tetragonal Sc2SbO2 (I4/mmm, No. 139)
functional: MACE-MPA-0 (machine-learned potential)
remark: without LO-TO splitting
maximum zone-center phonon frequency (no LO-TO splitting): 574 1/cm

cubic Ba2MgSeO6 (Fm-3m, No. 225)
functional: GGA-PBEsol
remark: without LO-TO splitting
maximum zone-center phonon frequency (no LO-TO splitting): 664 1/cm

tetragonal KCuF2 (I-42d, No. 122)
functional: HSE
remark: without LO-TO splitting
maximum zone-center phonon frequency (no LO-TO splitting): 347 1/cm

InSbSe3 (Cmc21)
functional: r2SCAN+D3(BJ)
remark: without LO-TO splitting
maximum zone-center phonon frequency (no LO-TO splitting): 226 1/cm